Simulation summary

crystal; space group; system; functional; result; lab value
IrCu6; R-3m; -; r2SCAN; enthalpy of formation 0.0 eV per atom; -
Ge2S3Te; -; two-dimensional (2D) nanosheet, strained -0.8% along both in-plane axes; r2SCAN; "average DOS within approximately ±0.2 eV of the Fermi level 0.215 states/eV per atom; mean in-plane stress (σxx + σyy)/2 (negative in compression) -0.917 N/m"; -
Pb3Zn2Te5; Cm; -; PBEsol; "calculated density 7.238 g/cm^3; average nearest-neighbor distance ⟨dNN⟩ 2.771 angstrom; cell parameter a 16.16 angstrom; lattice parameter b 4.442 angstrom; c 11.29 angstrom; β (conventional cell) 128.1 degrees"; -
TlMnF3; Pm-3m; under uniaxial strain of -2% in the [001] direction; PBEsol+DMFT; "largest persistent d-electron local moment in the paramagnet 4.901 μ_B; largest instantaneous d-shell magnetic moment 4.911 μ_B"; -
Li2YLuS4; I-4m2; -; PBEsol; median energy of optical excitations 5.585 eV; -
HfO2; Pbcn; -; GW (G₀W₀@r²SCAN); calculated Eg 6.8 eV; HfO2 (phase not stated): band gap = 5.8 eV
Sr2ZnGa; R3m; -; PET-OMat-S (machine-learned potential); compression modulus 20 GPa; -
SnPt2SSe5; Cm; fixed TiPt2SSe5 cell; LDA; calculated minimum direct band gap 0.912 eV; -
FePd8Cu2; C2/m; (001) biaxial strain, ε = -1%; EAM (force field); mean atomic volume 14 Å³/atom; -
C7H4NiO2S7; C2/c; 4 GPa; DSH; calculated Eg 0.8 eV; -
Nb2AlN; P6_3/mmc; (10-10) biaxial strain, ε = -1.2%; MACE-MPA-0 (machine-learned potential); "ΔE vs. the undeformed cell 2.862 meV per atom; half-trace of the in-plane stress tensor (compression negative) -2.792 GPa"; -
YSc2In2N5; R3m; under uniaxial strain of +1.5% in the [0001] direction; r2SCAN; calculated Eg 1.5 eV; -